Calculated properties

DFT (r2SCAN) run on ScMgZn10 in Pmmm, orthorhombic finished: 3d orbital population per Sc atom (occupied states) = 2.3, occupied Sc 3d band center relative to the Fermi level = -1.56 eV, 3d orbital population per Zn atom (occupied states) = 10, occupied Zn 3d band center relative to the Fermi level = -7.97 eV
r²SCAN+rVV10 run on Tl2BiInI6 in R3, rhombohedral finished: 6s orbital population per Tl atom (occupied states) = 2.0, occupied Tl 6s band centre relative to the VBM = -5.10 eV, 6p orbital population per Tl atom (occupied states) = 0.9, 6s orbital population per Bi atom (occupied states) = 2.0, occupied Bi 6s band centre relative to the VBM = -11.39 eV, 6p orbital population per Bi atom (occupied states) = 2.3
DFT (r2SCAN) run on Sc2CoSn6 in Cmmm, orthorhombic finished: 5p orbital population per Sn atom (occupied states) = 2.7, occupied Sn 5p band center relative to the Fermi level = -3.22 eV
r²SCAN+rVV10 run on C15H14INO in P21, monoclinic finished: 2p orbital population per N atom (occupied states) = 3.1, occupied N 2p band centre relative to the VBM = -5.77 eV, 5p orbital population per I atom (occupied states) = 4.9, occupied I 5p band centre relative to the VBM = -2.16 eV
DFT (r2SCAN) run on beta-LaNi5H7 finished: 5d orbital population per La atom (occupied states) = 2.2, occupied La 5d band center relative to the Fermi level = -3.81 eV, 4f orbital population per La atom (occupied states) = 0.2, occupied La 4f band center relative to the Fermi level = -2.35 eV, 3d orbital population per Ni atom (occupied states) = 8.9, occupied Ni 3d band center relative to the Fermi level = -1.98 eV
r²SCAN+rVV10 run on Nb2CSb2 in R-3m, rhombohedral finished: 4d orbital population per Nb atom (occupied states) = 4.1, occupied Nb 4d band center relative to the Fermi level = -3.18 eV, 2p orbital population per C atom (occupied states) = 3.2, occupied C 2p band center relative to the Fermi level = -4.63 eV, 5s orbital population per Sb atom (occupied states) = 1.8, occupied Sb 5s band center relative to the Fermi level = -8.89 eV
DFT (r2SCAN) run on LaSi2P6 in Cmc21 finished: 5d orbital population per La atom (occupied states) = 1.9, occupied La 5d band centre relative to the VBM = -2.79 eV, 4f orbital population per La atom (occupied states) = 0.2, occupied La 4f band centre relative to the VBM = -1.61 eV, 3p orbital population per Si atom (occupied states) = 2.4, 3p orbital population per P atom (occupied states) = 3.6
DFT (r2SCAN) run on LaRhGe2 in Cmcm, orthorhombic finished: 5d orbital population per La atom (occupied states) = 2.1, occupied La 5d band center relative to the Fermi level = -2.47 eV, 4f orbital population per La atom (occupied states) = 0.2, occupied La 4f band center relative to the Fermi level = -1.72 eV, 4d orbital population per Rh atom (occupied states) = 8.3, occupied Rh 4d band center relative to the Fermi level = -2.76 eV
DFT (r2SCAN) run on Ag12Ga6Sn in R-3 finished: 4d orbital population per Ag atom (occupied states) = 9.8, occupied Ag 4d band center relative to the Fermi level = -5.25 eV, 4s orbital population per Ga atom (occupied states) = 1.4, occupied Ga 4s band center relative to the Fermi level = -6.13 eV, 4p orbital population per Ga atom (occupied states) = 2.4, occupied Ga 4p band center relative to the Fermi level = -3.72 eV
r²SCAN+rVV10 run on C12H16N2OS in P-1, triclinic finished: 2p orbital population per C atom (occupied states) = 2.8, occupied C 2p band centre relative to the VBM = -4.72 eV, 1s orbital population per H atom (occupied states) = 0.7, occupied H 1s band centre relative to the VBM = -5.27 eV, 2p orbital population per O atom (occupied states) = 4.6, occupied O 2p band centre relative to the VBM = -3.72 eV
r²SCAN+rVV10 run on RbGeSbS4 in P21/c, monoclinic finished: 4p orbital population per Rb atom (occupied states) = 6.0, occupied Rb 4p band centre relative to the VBM = -10.19 eV, 4s orbital population per Ge atom (occupied states) = 1.2, occupied Ge 4s band centre relative to the VBM = -10.02 eV, 4p orbital population per Ge atom (occupied states) = 2.2, 5s orbital population per Sb atom (occupied states) = 1.9
r²SCAN+rVV10 run on La3GaN in Cmcm, orthorhombic finished: 4p orbital population per Ga atom (occupied states) = 2.1, occupied Ga 4p band center relative to the Fermi level = -1.10 eV, 2p orbital population per N atom (occupied states) = 3.9, occupied N 2p band center relative to the Fermi level = -3.01 eV
DFT (r2SCAN) run on VFePt2 in P4/mmm, tetragonal finished: 3d orbital population per V atom (occupied states) = 3.9, occupied V 3d band center relative to the Fermi level = -2.01 eV, 3d orbital population per Fe atom (occupied states) = 6.5, occupied Fe 3d band center relative to the Fermi level = -3.23 eV, 5d orbital population per Pt atom (occupied states) = 8.9, occupied Pt 5d band center relative to the Fermi level = -4.20 eV
r²SCAN+rVV10 run on CsNa2BSe3 in Pmmn, orthorhombic finished: 5p orbital population per Cs atom (occupied states) = 6.0, occupied Cs 5p band centre relative to the VBM = -8.45 eV, 2p orbital population per B atom (occupied states) = 2.3, 4p orbital population per Se atom (occupied states) = 4.8, occupied Se 4p band centre relative to the VBM = -2.01 eV
DFT (r2SCAN) run on HfRuPtGa in I-4m2, tetragonal finished: 5d orbital population per Hf atom (occupied states) = 2.9, occupied Hf 5d band center relative to the Fermi level = -3.37 eV, 4d orbital population per Ru atom (occupied states) = 7.5, occupied Ru 4d band center relative to the Fermi level = -2.20 eV, 5d orbital population per Pt atom (occupied states) = 8.8, occupied Pt 5d band center relative to the Fermi level = -4.32 eV
DFT (r2SCAN) run on Lu(CO3)(OH) in P212121, orthorhombic finished: 5d orbital population per Lu atom (occupied states) = 1.1, occupied Lu 5d band centre relative to the VBM = -3.36 eV, 4f orbital population per Lu atom (occupied states) = 14, occupied Lu 4f band centre relative to the VBM = -1.87 eV, 1s orbital population per H atom (occupied states) = 0.3, occupied H 1s band centre relative to the VBM = -4.79 eV